{"formula": "CaGeN", "sg": "P4/nmm, no. 129", "xc": "r2SCAN+rVV10", "lowest principal plasma energy [eV]": 1.72, "total solar absorptance of a smooth, flat surface [%]": 40, "luminous transmittance T_lum at a film thickness of 20 nm [%]": 60}
{"formula": "scandium molybdenum carbide ScMoC2", "sg": "Pmmn, no. 59", "case": "wavelength: 633, thickness: 10", "xc": "r²SCAN", "lowest principal plasma energy [eV]": 1.52, "ratio of the two largest principal plasma energies (smaller/larger)": 0.91, "R at 633 nm [%]": 43, "−Re(ε)/Im(ε) at a wavelength of 633 nm": 0.00, "perceptual lightness L*": 71, "a*": 1}
{"formula": "CsCl-type CaHg", "case": "wavelength: 633, thickness: 10", "xc": "GGA-PBEsol", "lowest principal plasma energy [eV]": 6.41, "ratio of the two largest principal plasma energies (smaller/larger)": 1, "R at 633 nm [%]": 69, "−Re(ε)/Im(ε) at a wavelength of 633 nm": 1.22, "perceptual lightness L*": 82, "a*": 3}
{"formula": "Cs2BH4", "sg": "P3m1, no. 156", "xc": "r2SCAN+rVV10", "lowest principal plasma energy [eV]": 0.25, "total solar absorptance of a smooth, flat surface [%]": 72, "−Re(ε)/Im(ε) at a wavelength of 633 nm": 0.00, "R at 633 nm [%]": 6, "T_vis (daylight, 10 nm thick film) [%]": 95, "633 nm reflectivity contrast between light polarizations [points]": 11}
{"formula": "Cs2InTe2Se2", "sg": "P-4m2, no. 115", "xc": "r2SCAN+rVV10", "lowest principal plasma energy [eV]": 0.32, "total solar absorptance of a smooth, flat surface [%]": 48, "−Re(ε)/Im(ε) at a wavelength of 633 nm": 0.35, "R at 633 nm [%]": 56}
{"formula": "TiSF", "sg": "Pmmn, no. 59", "xc": "r²SCAN", "lowest principal plasma energy [eV]": 0.24, "total solar absorptance of a smooth, flat surface [%]": 62, "−Re(ε)/Im(ε) at a wavelength of 633 nm": 0.00, "R at 633 nm [%]": 40, "T_vis (daylight, 10 nm thick film) [%]": 70, "633 nm reflectivity contrast between light polarizations [points]": 55}
{"formula": "Li2PbBi intermetallic", "sg": "Fm-3m, no. 225", "xc": "r2SCAN+rVV10", "lowest principal plasma energy [eV]": 8.64, "total solar absorptance of a smooth, flat surface [%]": 10, "−Re(ε)/Im(ε) at a wavelength of 800 nm": 3.12, "ratio of the two largest principal plasma energies (smaller/larger)": 1}
{"formula": "SrZn4Al intermetallic", "sg": "Cmmm, no. 65", "case": "wavelength: 532, thickness: 10", "xc": "GGA-PBEsol", "lowest principal plasma energy [eV]": 5.45, "R at 532 nm [%]": 71, "−Re(ε)/Im(ε) at a wavelength of 532 nm": 0.71, "perceptual lightness L*": 87, "a*": -2, "CIELAB b*": -1}
{"formula": "ScOsIr6 intermetallic", "sg": "Fm-3m, no. 225", "case": "wavelength: 633, thickness: 10", "xc": "GGA-PBEsol", "lowest principal plasma energy [eV]": 6.60, "ratio of the two largest principal plasma energies (smaller/larger)": 1, "R at 633 nm [%]": 67, "−Re(ε)/Im(ε) at a wavelength of 633 nm": 0.32, "perceptual lightness L*": 86, "a*": -1}
{"formula": "MgRh4Ir4 intermetallic", "sg": "I4/mmm, no. 139", "case": "wavelength: 633, thickness: 10", "xc": "GGA-PBEsol", "lowest principal plasma energy [eV]": 3.30, "ratio of the two largest principal plasma energies (smaller/larger)": 0.77, "R at 633 nm [%]": 75, "−Re(ε)/Im(ε) at a wavelength of 633 nm": 0.68, "perceptual lightness L*": 88, "a*": 1}
{"formula": "KNb3S6", "sg": "P6322", "case": "wavelength: 555, thickness: 200", "xc": "r²SCAN", "lowest principal plasma energy [eV]": 0.09, "ratio of the two largest principal plasma energies (smaller/larger)": 1, "width of the transparency window above the lowest plasmon [eV]": 1.24, "R at 555 nm [%]": 26, "−Re(ε)/Im(ε) at a wavelength of 555 nm": 0.00, "perceptual lightness L*": 58}
{"formula": "In13N3", "sg": "R3m", "case": "wavelength: 633, thickness: 10", "xc": "r2SCAN+rVV10", "lowest principal plasma energy [eV]": 1.99, "ratio of the two largest principal plasma energies (smaller/larger)": 1, "R at 633 nm [%]": 82, "−Re(ε)/Im(ε) at a wavelength of 633 nm": 1.52, "perceptual lightness L*": 92, "a*": 0.00}